Simulation summary

Task: estimate the DFT (r2SCAN) result for a Ga atom (with a share of the trapped electrons; neighbours O at 1.84, 1.90 and 1.99 Å; nearest metal Zn at 2.51 Å; 1.69 Å from the defect) at an O vacancy (charge 0; the missing O was bonded to 1 In, 1 Ga and 2 Zn; nearest metals Ga at 1.7 Å, Zn at 1.8 Å, Zn at 2.3 Å, In at 2.4 Å and Zn at 3.2 Å) in InGaZnO₄ with an amorphous structure (remark: such values missed their lab check; a learned potential made the glass).
Answer: ⁷¹Ga NMR quadrupolar coupling parameter C_Q -23.8 MHz and EFG asymmetry parameter η 0.80